1. amorphous In-Ga-Zn oxide (In:Ga:Zn = 3:1:1), Zn atom (bonded to 4 O; to 5 O without the defect; 3.68 Å from the defect) at interstitial H (charge -1; as H on metal; nearest metals In at 1.8 Å, In at 2.2 Å, Ga at 2.9 Å, In at 3.0 Å and Zn at 3.7 Å): HSE06 on r²SCAN geometries (remark: such values missed their lab check; a learned potential made the glass; usually not the lowest form at this charge; includes a lasting rearrangement of the glass) ⁶⁷Zn quadrupole coupling C_Q (eQV_zz/h) 48.4 MHz
2. In-Ga-Zn oxide (amorphous, 4:2:3 metal atomic ratio), Zn atom (bonded to 5 O at 1.96 to 2.15 Å), quenched structure 6, no defects: r2SCAN meta-GGA (remark: such values missed their lab check; a learned potential made the glass) ⁶⁷Zn quadrupole coupling C_Q (eQV_zz/h) 25.4 MHz, quadrupole asymmetry parameter η 0.44
3. low-density amorphous InGaZnO4 (5.53 g/cm³), Zn atom (bonded to 5 O; 3.80 Å from the defect) at an O vacancy holding one H (charge +1; as H on metal; the missing O was bonded to 1 Ga and 3 Zn; nearest metals Ga at 1.9 Å, Zn at 2.1 Å, Zn at 2.7 Å, Zn at 3.3 Å and Zn at 3.4 Å): LAK on r²SCAN geometries (remark: such values missed their lab check; a learned potential made the glass) ⁶⁷Zn quadrupole coupling C_Q (eQV_zz/h) -27.8 MHz
4. a-InZnO (In:Zn = 1:1), Zn atom (bonded to 4 O; 3.02 Å from the defect) at an O vacancy (charge 0; the missing O was bonded to 1 In and 3 Zn; nearest metals Zn at 1.4 Å, Zn at 1.8 Å, Zn at 1.9 Å, In at 2.3 Å and Zn at 3.0 Å): LAK on r²SCAN geometries (remark: such values missed their lab check; a learned potential made the glass) ⁶⁷Zn quadrupole coupling C_Q (eQV_zz/h) 23.2 MHz
5. In-Ga-Zn oxide (amorphous, 4:1:1 metal atomic ratio), Zn atom (bonded to 5 O; to 4 O without the defect; 3.31 Å from the defect) at an O vacancy (charge +2; the missing O was bonded to 2 In and 2 Ga; nearest metals Ga at 2.2 Å, In at 2.3 Å, In at 2.5 Å, Ga at 2.8 Å and Zn at 3.3 Å): LAK on r²SCAN geometries (remark: such values missed their lab check; a learned potential made the glass; includes a lasting rearrangement of the glass) ⁶⁷Zn quadrupole coupling C_Q (eQV_zz/h) 23.1 MHz
6. amorphous Ga-Zn oxide (Ga:Zn = 1:5), Zn atom (bonded to 4 O; 3.74 Å from the defect) at an O vacancy holding two H (charge 0; as two H on metals; the missing O was bonded to 4 Zn; nearest metals Zn at 1.7 Å, Zn at 1.8 Å, Zn at 2.8 Å, Zn at 2.9 Å and Zn at 3.7 Å): LAK on r²SCAN geometries (remark: such values missed their lab check; a learned potential made the glass; the sign means little, as η is near 1) ⁶⁷Zn quadrupole coupling C_Q (eQV_zz/h) -21.2 MHz
7. In-Ga-Zn oxide (amorphous, 1:1:4 metal atomic ratio), Zn atom (bonded to 3 O and 1 H; to 4 O without the defect; 1.75 Å from the defect) at interstitial H (charge -1; as H on metal; nearest metals Zn at 1.7 Å, Zn at 1.8 Å, Zn at 2.2 Å, Zn at 2.7 Å and Zn at 2.9 Å): LAK on r²SCAN geometries (remark: such values missed their lab check; a learned potential made the glass; usually not the lowest form at this charge) ⁶⁷Zn quadrupole coupling C_Q (eQV_zz/h) 12.3 MHz
8. a-InZnO (In:Zn = 1:2), Zn atom (bonded to 4 O at 1.92 to 2.03 Å), quenched structure 2, no defects: LAK on r²SCAN geometries (remark: such values missed their lab check; a learned potential made the glass; the sign means little, as η is near 1) ⁶⁷Zn quadrupole coupling C_Q (eQV_zz/h) 13.0 MHz
9. In-Ga-Zn oxide (amorphous, 1:3:6 metal atomic ratio), Zn atom (bonded to 3 O at 1.84 to 1.92 Å), quenched structure 3, no defects: r²SCAN with semicore states (remark: such values missed their lab check; a learned potential made the glass) ⁶⁷Zn quadrupole coupling C_Q (eQV_zz/h) 58.8 MHz
10. In-Ga-Zn oxide (amorphous, 3:1:2 metal atomic ratio), Zn atom (bonded to 4 O; 3.67 Å from the defect) at an O vacancy holding one H (charge -1; as H on metal; the missing O was bonded to 3 In; nearest metals In at 1.5 Å, In at 2.2 Å, Ga at 2.5 Å, In at 2.7 Å and In at 3.5 Å): LAK on r²SCAN geometries (remark: such values missed their lab check; a learned potential made the glass; it may ionize in a larger cell; metals trap two of the electrons, and in HSE06 such forms are almost never as stable as charge +1; includes a lasting rearrangement of the glass) ⁶⁷Zn quadrupole coupling C_Q (eQV_zz/h) -12.7 MHz
11. a-InZnO (In:Zn = 1:3), Zn atom (bonded to 4 O; 3.16 Å from the defect) at an O vacancy (charge +2; the missing O was bonded to 2 In and 2 Zn; nearest metals In at 2.1 Å, Zn at 2.6 Å, Zn at 2.6 Å, In at 2.7 Å and Zn at 3.2 Å): LAK on r²SCAN geometries (remark: such values missed their lab check; a learned potential made the glass; includes a lasting rearrangement of the glass; the sign means little, as η is near 1) ⁶⁷Zn quadrupole coupling C_Q (eQV_zz/h) 15.6 MHz
12. In-Ga-Zn oxide (amorphous, 2:1:2 metal atomic ratio), Zn atom (bonded to 5 O; 3.90 Å from the defect) at an O vacancy (charge 0; the missing O was bonded to 1 In, 1 Ga and 1 Zn; nearest metals Ga at 1.6 Å, Zn at 1.6 Å, In at 2.0 Å, In at 3.5 Å and Ga at 3.6 Å): LAK on r²SCAN geometries (remark: such values missed their lab check; a learned potential made the glass; the sign means little, as η is near 1) ⁶⁷Zn quadrupole coupling C_Q (eQV_zz/h) 5.4 MHz